Computed values

Calculations on MnCu2Ga [Fm-3m] (started as I4/mmm) with DFT-LDA yield a formation energy per atom of 0.06 eV/atom.

With RPA@r2SCAN, we obtain for PdRuSi2 [P4mm, no. 99] a formation energy per atom of -0.42 eV/atom.

Calculations on MgPb4Zn2Te7 [Imm2] with MACE-MPA-0 (machine-learned potential) yield a formation energy per atom of -0.36 eV/atom.

With r²SCAN, we obtain for Rh2Al3 [I4/mmm] a formation energy per atom of -0.94 eV/atom.

With MS-B86bl, we obtain for Cu2CdGeTe4 [I-4, no. 82] (remark: doubtful: it includes the strain energy of another functional's geometry) a formation energy per atom of -0.16 eV/atom.

With RPA@r2SCAN, we obtain for W3Ta2TiAl2 [Pm, no. 6] a formation energy per atom of -0.09 eV/atom.

With MS0, we obtain for Fe7Sn [I4/mmm, no. 139] (remark: doubtful: it includes the strain energy of another functional's geometry) a formation energy per atom of -0.01 eV/atom.

With BEEF-vdW, we obtain for Fe2S3N [C2/m, no. 12] (C2/m atomic arrangement with 50% mixed pairs) (remark: doubtful: it includes the strain energy of another functional's geometry) a formation energy per atom of -0.12 eV/atom.